[r²SCAN+rVV10] cubic rocksalt (B1) Al₀.₇₅Sc₀.₂₅N doped with germanium on 6.25% of the cation sites, charge-balanced by vacancies on 2.08% of the cation sites, cell and ions relaxed to zero stress, single Al₃₂Sc₁₂Ge₃N₄₈ SQS cell: effective coordination number of Al = 5.8, mean bond length of Al = 2.055 Å, effective coordination number of Sc = 5.9, mean bond length of Sc = 2.155 Å, effective coordination number of Ge = 5.6, mean bond length of Ge = 2.016 Å
[ωB97M-V/SMD//B3LYP-D4 with no outer waters] the aqueous conversion of [Cd(C3H4N2)(OH)(H2O)4]⁺ (octahedral, singlet, ligand bound by 1 ring N, protonated at ring N) to [Cd(C3H4N2)(OH)(H2O)3]⁺ (trigonal bipyramidal, singlet, ligand bound by 1 ring N, protonated at ring N), balanced by liquid water; ligand, in any protonation state: imidazole (remark: not checked against measurements): standard Gibbs energy change at 25 °C = -3.8 kJ/mol
[r2SCAN] amorphous InGaZnO4 (cooled at 3 K/ps), O atom (bonded to 2 In and 1 Ga; 3.67 Å from the defect) at interstitial H (charge +1; as a hydroxyl; nearest metals Zn at 2.6 Å, Ga at 2.6 Å, Zn at 2.7 Å, In at 2.8 Å and In at 3.2 Å) (remark: such values missed their lab check; a learned potential made the glass; includes a lasting rearrangement of the glass): quadrupole coupling C_Q of ¹⁷O = 4.18 MHz, field-gradient asymmetry η = 0.53
[r²SCAN + T-matrix and Boltzmann transport] diamond (C), hydrogen at a substitutional site (HC), defect charge -1, 2S = 2, H in a relaxed off-centre position, n_def = 1×10²⁰ cm⁻³, phonon-carrier scattering not included (remark: this method missed its lab check on dopants that give free carriers; leaves out scattering by the defect's spin or reorientation): reduction of the lattice thermal conductivity at 300 K = 67 %, added thermal resistivity at 300 K = 0.87 m K/kW